Formula  System  Method  Remark  Result
Mo self-diffusion along the Σ13 (431)[-111] symmetric tilt grain boundary in bcc Mo  -  DFT (PBEsol)  the same calculation in r2SCAN missed its lab check  Mo vacancy migration energy along [1̄11] 0.90 eV; Mo vacancy migration energy along [25̄7] 0.90 eV; Em of the Mo self-interstitial along [1̄11] 0.47 eV; Em of the Mo self-interstitial along [25̄7] 0.47 eV
Mo self-diffusion along the coincidence interface of Mo(110) with Ta-terminated WC-type TaN(0001)  matched at 15:14 surface cells, rotated by 0.4°, TaN strained by 1.4% and -0.7%  DFT (PBEsol)  the same calculation in r2SCAN missed its lab check; an idealized interface  Mo vacancy migration energy along [1̄11] 1.30 eV; Mo vacancy migration energy along [11̄2] 1.02 eV